According to DLPNO-CCSD(T)/CBS//B3LYP-D4 plus ωB97M-V/SMD solvation, the acidic hydrolysis of PH(O)(OCH2CH3)-OCH2CH3 at the P-O bond by H3O⁺ in aqueous solution (3 further explicit waters, etchant at 1 mol/L, associative path) (remark: this method missed its lab check; probably too high, as the hydronium must stay beside the bond) has a Gibbs energy of the reactant complex relative to the separated reactants (25 °C) of 21.7 kJ/mol, a Gibbs energy of the first transition state relative to the separated reactants (P-O forms, 25 °C) of 122.3 kJ/mol, a Gibbs energy of the first intermediate relative to the separated reactants (adduct, 25 °C) of 103.4 kJ/mol, a Gibbs energy of the second transition state relative to the separated reactants (H transfer, 25 °C) of 108.3 kJ/mol and a Gibbs energy of the second intermediate relative to the separated reactants (adduct, 25 °C) of 107.0 kJ/mol.

At the transition-state theory on rev-vdW-DF2//r2SCAN+rVV10 level, the reaction [C5H13O2Si]* + Ru(tmm)(CO)3 → [C5H13O2Si]Ru(tmm)(CO)2* + CO (Ru(tmm)(CO)3 = tricarbonyl(trimethylenemethane)ruthenium) at a full inhibitor layer of trimethoxy(propyl)silane (bound by Si(nPr)(OMe)3 → SiC5H13O2* + CH2O* + ½ H2; 2.0 per nm²) on W(110) (clean surface) (1.48 nm² cell, gas at 10 Pa) (remark: not checked against measurements; an unconfirmed saddle; the separated products may be too high; with estimated vibrations) shows a log10 of the net rate per site in s⁻¹, ignoring competing reactions (150 °C) of -19.2, a log10 of the net rate per site in s⁻¹, ignoring competing reactions (250 °C) of -15.5 and a log10 of the net rate per site in s⁻¹, ignoring competing reactions (350 °C) of -13.1.

At the ωB97M-V//ωB97X-D3(BJ) level, gaseous ReS⁺ (quintet, cation of: rhenium monosulfide) (remark: the triplet is spin-contaminated, so the true gap may differ much) shows an electronic energy of the triplet relative to the quintet of 0.22 eV.

According to r2SCAN+rVV10, the band of the bend of OH bonded to Si (mixed with the antisymmetric Si-O stretch of OH bonded to Si; motion of the slab's own bonds; the lower in wavenumber of 2 such; 5 modes per cell) on α-quartz SiO2(0001) with 9.7 geminal silanols per nm² (1.4 nm² cell) (remark: not checked against measurements) has an infrared intensity (per cell, field normal to the surface) of 190 km/mol.

At the rev-vdW-DF2 level, an ordered monolayer of the alkyne C8H6 (Si-H* + R-C≡CH → Si-CH=CHR*, R = phenyl) on H–Si(111) (one H on each surface Si) (3.91 molecules per nm², 2 per cell) (remark: this kind of calculation missed its lab check; such changes were mostly too negative) shows a change in work function on coating (the step in the vacuum level, with no band bending) of -0.93 eV.

At the transition-state theory on rev-vdW-DF2//r2SCAN+rVV10 level, the reaction H* + H* → H2(g) (recombinative desorption) at two neighbouring rebonded atoms at a step's foot (Si-H and Ge-H) on Si(001)-(2×1):H with rebonded SB steps (4.73 nm² cell) (remark: r2SCAN+rVV10 missed its lab check on barriers) shows a log10 of the rate constant of crossing the barrier in s⁻¹ (400 °C) of 1.8, a log10 of the rate constant of crossing the barrier in s⁻¹ (600 °C) of 4.7, a log10 of the rate constant of crossing the barrier in s⁻¹ (800 °C) of 6.5 and a log10 of the rate constant of crossing the barrier in s⁻¹ (1000 °C) of 7.8.

According to PBE0-D3(BJ), gaseous Mn(tfac)2 (tfac: trifluoroacetylacetonato) has a Mn-O distance (centre to ligand) of 2.025 Å, an intrinsic atomic orbital charge on the central Mn of 1.42 e and a Bader charge on the central Mn of 1.55 e.

At the PBEsol + non-self-consistent spin-orbit coupling on rescaled r2SCAN geometries level, an unsupported (001) film with a thickness of 0.39 nm, made of tetragonal WSi2 in I4/mmm, #139 (3 atomic layers, both faces Si-terminated and cut 1.29 Å above the next W layer, 300 K, current along [110]) (remark: not checked against measurements; a lower magnetic state may have been missed) shows a ballistic conductance per width (Fermi level shifted by -0.2 eV) of 6.05 G₀/nm, a ballistic conductance per width (Fermi level shifted by -0.1 eV) of 6.37 G₀/nm, a ballistic conductance per width (Fermi level shifted by +0.1 eV) of 4.45 G₀/nm and a ballistic conductance per width (Fermi level shifted by +0.2 eV) of 4.63 G₀/nm.

At the r2SCAN with semicore states level, an O atom (bonded to 2 In and 1 Zn at 1.90 to 2.09 Å) in low-density amorphous InGaZnO4 (5.24 g/cm³) (defect-free, quenched sample 3) (remark: such values missed their lab check; a learned potential made the glass) shows a quadrupole coupling C_Q of ¹⁷O of 3.91 MHz.

According to a collision-limit estimate on PBE0-D3(BJ), the gas-phase reaction Cu(nacnac)(SMe2) → Cu(nacnac) + Me2S (nacnac: N,N'-dimethyl-2,4-pentanediiminato) (remark: not checked against measurements) has a log10 of an upper bound on the high-pressure rate constant in s⁻¹ (200 °C) of 7.1, a log10 of an upper bound on the high-pressure rate constant in s⁻¹ (300 °C) of 9.0 and a log10 of an upper bound on the high-pressure rate constant in s⁻¹ (400 °C) of 10.4.

At the PBE0-D3(BJ)//ωB97X-D3(BJ) level, the gas-phase reaction HN(CH3)2 + cyclo[NHSiH2NHSiH2] → CH3N(CH3)SiH2NHSiH2NH2 (second reactant: a molecular model of a silazane ring of two Si; surface modeled: silicon nitride) (remark: not checked against measurements; a structure keeps a stray imaginary mode) shows a reaction enthalpy at 298 K of -94.8 kJ/mol.

At the DFT-r2SCAN level, Hf0.5Zr0.5O2:(La,Ta) in the polar Pca2₁ phase, on 6.25% and 6.25% of cation sites respectively (stress-free, one quasi-random Hf14Zr14La2Ta2O64 cell) (remark: not checked against measurements) shows a Hill bulk modulus of 198 GPa and a Hill shear modulus of 102 GPa.

According to vdW-DF2, BuNH2 adsorbed on bare θ-TaN(0001), ending in Ta (coverage 1.12 per nm², intact) (remark: the same calculation in r2SCAN+rVV10 missed its lab check; the surface is metastable, as it has a lower form) has an adsorption energy (negative if bound) of -1.24 eV.

According to optB88-vdW//rev-vdW-DF2, CH3CHCH(ads) on NiSi(111) with Ni/Si termination (remark: the same calculation in rev-vdW-DF2 missed its lab check) has a formation energy (against CH4(g) and H2(g)) of 1.40 eV.

According to r2SCAN with HSE06 band edges, a S(O) center in orthorhombic Si2ON2 in Cmc21, #36 (with the pure elements as reservoirs) (remark: not converged with the cell's size; not checked against measurements) has a formation energy with Fermi level in mid gap of 4.15 eV and a most stable charge with Fermi level in mid gap of 0.00 e.

At the rev-vdW-DF2//PBE0-D3(BJ) level, the gas-phase reaction ZrCl3 → ZrCl2 + Cl (remark: not checked against measurements; a ground state's spin is unsure) shows a reaction enthalpy at 298 K of 517.7 kJ/mol.

According to HSE06 on r2SCAN geometries, an O atom (bonded to 2 In and 2 Zn; 3.52 Å from the defect) at interstitial H (charge +1; as a hydroxyl; nearest metals Zn at 2.4 Å, Zn at 2.5 Å, Zn at 2.6 Å, In at 2.7 Å and Zn at 2.8 Å) in amorphous In-Zn oxide (In:Zn = 1:3) (remark: such values missed their lab check; a learned potential made the glass; includes a lasting rearrangement of the glass) has a quadrupole coupling C_Q of ¹⁷O of 2.04 MHz.

At the DFT-PBEsol level, Rh self-diffusion along the coincidence interface of Rh(111) with bcc Ta(110) (matched at 6:5 surface cells, rotated by 19.5°, Ta strained by -0.4% and -2.4%) (remark: the same calculation in r2SCAN missed its lab check; an idealized interface; metastable, as the host can rebuild around the defect) shows a formation energy of the Rh vacancy of 1.79 eV.

According to transition-state theory on r2SCAN+rVV10, HfI4 adsorbed on a full inhibitor layer of bis(dimethylamino)dimethylsilane (bound by SiMe2(NMe2)2 + H* → SiC4H12N* + C2H7N; 1.7 per nm²) on amorphous HfO2 with 6.7 OH/nm² (1.19 nm² cell, gas at 10 Pa) (remark: not checked against measurements; one patch of a glass that a learned potential made; with estimated vibrations) has a log10 of the equilibrium fractional coverage by the intact molecule, ignoring reactions (250 °C) of -9.1.

At the r2SCAN+rVV10 level, the reaction O-H* + Ru(tmm)(CO)3 → O-Ru(CO)3(tmm·H)* (Ru(tmm)(CO)3 = tricarbonyl(trimethylenemethane)ruthenium) at a full inhibitor layer of acetic acid (bound by AcOH + OH* → C2H3O2* + H2O; 3.4 per nm²), less one molecule per cell, on model native oxide of W: a-WO3, 4.1 OH nm⁻² (1.46 nm² cell) (remark: not checked against measurements; from a constrained structure, not a true saddle; one patch of a glass that a learned potential made) shows a transition-state energy (relative to the separated reactants) of 0.21 eV, an activation barrier (from the adsorbed state) of 1.00 eV and a shift of the transition-state energy by the inhibitor (inhibited less uninhibited surface, each at its best site) of -0.01 eV.

According to DFT-PBEsol, sigma-5 (210)[001] symmetric tilt grain boundary in fcc Ir with C impurity (one solute atom per 0.83 nm²) (remark: the same calculation in r2SCAN missed its lab check) has a segregation energy from an interstitial site in bulk Ir (negative if bound) (most stable site) of -1.71 eV.

At the DFT-r2SCAN level, an Cu atom inserted into amorphous Y2O3 (mean over cells' lowest sites) (remark: not checked against measurements; a learned potential made the glass; charge or spin leaves the guest in some cells) shows a transition level above valence band (+1/-1) of 3.35 eV.

According to transition-state theory on optB88-vdW//r2SCAN+rVV10, the reaction OH* + aniline → NHPh* + H2O on O-covered TiN(111) (1 ML O in the sites the next N layer would occupy), 1/3 of the O carrying H (0.93 nm² cell, gas at 10 Pa) (remark: r2SCAN+rVV10 missed its lab check on sticking probabilities) has a Arrhenius activation energy of the reaction from the adsorbed state (250 °C) of 3.39 eV, a log10 of the rate constant of the reaction from the adsorbed state in s⁻¹ (250 °C) of -20.4, a log10 of the reverse rate constant in s⁻¹ (250 °C) of -6.2 and a log10 of the reaction probability per collision (250 °C) of -28.7.

According to ωB97M-V//ωB97X-D3(BJ), the gas-phase dissociation Zr(NMe2)4⁺ → Zr(NMe2)3 + NMe2⁺ (remark: not checked against measurements; a ground state's spin is unsure; the ion is taken intact, though it has a lower isomer) has a dissociation energy at 0 K of 5.82 eV.